Simulation summary

Crystal	Symmetry	Case	Functional	Remark	Result
polar orthorhombic (Pca21) ZrO2 with Gd on 6.25% of the cation sites and F on 3.12% of the anion sites	-	stress-free, one quasi-random Zr30Gd2O62F2 cell, uniform polarization reversal with oxygen crossing the cation planes, through Pbcm	r2SCAN+rVV10	this method missed its lab check; real films switch at far lower fields	intrinsic coercive field for forward switching, from the steepest slope of the energy path 14.2 MV/cm; intrinsic E<sub>c</sub> from the steepest slope of the path (backward) 13.7 MV/cm
clean monoclinic HfO<sub>2</sub>(-111) surface	-	C atom (bonded to 3 H and C; 2.3 Å above the adsorbate-free surface's top heavy atom) of intact adsorbed AlEt3, surface coverage 0.76 nm⁻²	PBEsol ΔSCF on r2SCAN+rVV10 geometries	its lab check passed, but had no case like this	BE(C 1s) relative to E<sub>vac</sub> of the surface prior to adsorption (single-line experimental calibration) 289.31 eV
[Fe(C<sub>6</sub>H<sub>5</sub>N<sub>3</sub>)(OH)(H<sub>2</sub>O)<sub>4</sub>]²⁺ complex in water	-	octahedral, sextet, ligand bound by 1 ring N, protonated at ring N; ligand, in any protonation state: benzotriazole	B3LYP-D4/C-PCM with no outer waters	-	bond length d(Fe–N) to the ligand's ring donor atom 2.112 Å; bond length R(Fe–OH) 1.825 Å; shortest Fe–O(water) distance 2.099 Å; longest Fe–water bond distance 2.168 Å
the gas-phase reaction HfCl(NMe2)3 → HfCl(NMe2)2 + NMe2	-	-	a collision-limit estimate on r2SCAN-D4//PBE0-D3(BJ)	not checked against measurements	common logarithm of an upper bound on the high-pressure-limit rate constant in s⁻¹ at 200 °C -21.2; common logarithm of an upper bound on the high-pressure-limit rate constant in s⁻¹ at 300 °C -14.0; common logarithm of an upper bound on the high-pressure-limit rate constant in s⁻¹ at 400 °C -8.9
aqueous-phase reaction of Ga(OH)<sub>2</sub>(OGa(OH)<sub>2</sub>(H<sub>2</sub>O))(H<sub>2</sub>O) with NH<sub>3</sub> to give Ga(OH)<sub>2</sub>(NH<sub>2</sub>)(H<sub>2</sub>O) and Ga(OH)<sub>3</sub>(H<sub>2</sub>O)	-	non-ionized species at 1 mol·L⁻¹ in pure water, solvent not modeled explicitly	DLPNO-CCSD(T)/CBS//B3LYP-D4 plus ωB97M-V/SMD solvation	checked against only a few measurements	free-energy change ΔG from reactants to products at 25 °C -7.1 kJ mol⁻¹
Ni on the Cu site at the (101)[010] symmetric tilt grain boundary of θ-CuAl<sub>2</sub>	-	solute concentration per unit boundary area: 4.34 nm⁻²	r2SCAN + Landauer transport	this method missed its lab check on pure metals' clean boundaries; a lower structure of the clean boundary exists; may not be converged	impurity-induced excess boundary resistance (resistance × area) 0.087 fΩ m²; specific resistance 0.755 fΩ m²; electron reflection coefficient R (mean) 42.5 %; areal Landauer conductance 0.5621 ×10¹⁵ S/m²
NbC	Fm-3m, no. 225	cleavage on the (100) plane, cleaved between atomic layers 2.24 Å apart, each surface terminated by both Nb and C	r2SCAN	-	cohesive stress at a rigid separation of 0.15 Å 22.2 GPa; cohesive stress at a rigid separation of 0.3 Å 31.1 GPa; cohesive stress at a rigid separation of 0.4 Å 32.2 GPa; cohesive stress at a rigid separation of 0.45 Å 32.0 GPa; cohesive stress at a rigid separation of 0.6 Å 29.7 GPa; cohesive stress at a rigid separation of 0.8 Å 24.2 GPa
AlP	F-43m, no. 216	perfect 60° dislocation, Burgers vector 1/2⟨110⟩, line along ⟨110⟩, glide plane (111), core structure: glide set, with a 5/7 ring and a single period, dipole array with cores 19 Å apart	r2SCAN	not checked against measurements	d<sub>min</sub>(Al-P) at the P core 2.30 Å; d<sub>max</sub>(Al–P) at the P core 2.50 Å; homonuclear P-P bond length, P core 2.20 Å
amorphous InGaZnO4 (cooled at 3 K/ps)	-	O atom (bonded to 1 In, 2 Ga and 1 Zn; to 2 Ga and 1 Zn without the defect; 3.83 Å from the defect) at an O vacancy holding one H (charge -1; as H on metal; the missing O was bonded to 2 In, 1 Ga and 1 Zn; nearest metals In at 1.3 Å, In at 2.1 Å, Ga at 2.3 Å, Zn at 2.7 Å and Ga at 3.4 Å)	LAK on r2SCAN geometries	such values missed their lab check; a learned potential made the glass; metals trap two of the electrons, and in HSE06 such forms are almost never as stable as charge +1	C_Q (e²qQ/h) of ¹⁷O -3.81 MHz
bimolecular gas-phase insertion step SiH<sub>2</sub> + SiHCl<sub>3</sub> → SiH<sub>2</sub>ClSiHCl<sub>2</sub>	-	-	ωB97X-D3(BJ)	-	Δ<sub>r</sub>S(298 K, 1 bar) -137.8 J/(mol K); ΔZPVE from reactants to products 15.3 kJ mol⁻¹
Ga<sub>2</sub>O<sub>3</sub> in the amorphous state	-	O atom (bonded to 3 Ga at 1.83 to 2.07 Å), defect-free quenched configuration #1	r2SCAN	such values missed their lab check; a learned potential made the glass	C_Q (e²qQ/h) of ¹⁷O 6.82 MHz; quadrupolar asymmetry parameter η<sub>Q</sub> 0.12
Pca2₁ HfO<sub>2</sub> with 18.8% Al on cation sites, compensated by vacancies on 4.69% of O sites	-	zero stress, single Hf<sub>26</sub>Al<sub>6</sub>O<sub>61</sub> SQS, single domain, axis 1 ∥ long axis, axis 3 ∥ P (fluorite reference)	PBEsol	not checked against measurements; the polar phase is strongly distorted; uncertain, as one strain is very soft	piezoelectric charge coefficient (d33) -15.2 pm/V; piezoelectric charge coefficient (d31) -7.8 pm/V; piezoelectric charge coefficient (d32) 1.2 pm/V; piezoelectric charge coefficient (d15) -13.3 pm/V; piezoelectric charge coefficient (d24) 11.6 pm/V
gas-phase dissociation VCl3(NHMe)⁺ → VCl2(NHMe) + Cl⁺	-	-	ωB97M-V//ωB97X-D3(BJ)	not checked against measurements; the double hybrid and the other functionals disagree; the ion is at best metastable	energy of dissociation at 0 K 7.46 eV
monoclinic ZrO<sub>2</sub>, space group P21/c, with Ce substituted on 12.5% of the cation sublattice	-	in-plane lattice fixed to the polar phase's (001) plane at 0% biaxial strain, most stable orientation of this phase, one Zr<sub>28</sub>Ce<sub>4</sub>O<sub>64</sub> special quasirandom structure	r2SCAN+rVV10	-	monoclinic angle 98.2 degrees; volume per cation 35.70 Å^3; average in-plane normal stress, (σ<sub>1</sub> + σ<sub>2</sub>)/2, tension positive -1.1 GPa
fluorine-terminated silicon (100) in the 2×1 reconstruction (one F at each end of every dimer)	-	one impact of a neutral 35 eV Ar atom, incident along the normal, on a line that passes 1.31 Å from Si 2.5 Å below the top and 0.63 Å from Si 3.9 Å below the top, slab at 0 K	r2SCAN molecular dynamics	one trajectory, not a mean	residual kinetic energy of the retained atoms when the run ends at 571 fs 5.63 eV; final potential energy gain after 571 fs 11.15 eV; total energy absorbed by the damping that represents the bulk at the final time of 571 fs 18.39 eV
bare anatase TiO2(101)	-	ordered monolayer of the amine C4H11N (R-NH2 → RNH2*, R = butyl), 3.45 molecules per nm², 2 per cell	rev-vdW-DF2	-	gauche defect count of the molecular tails 0 per cell; average number of bonds between adsorbate and surface, N<sub>b</sub> 1 per molecule; average length of the bonds between the molecule's nitrogen and surface titanium 2.31 Å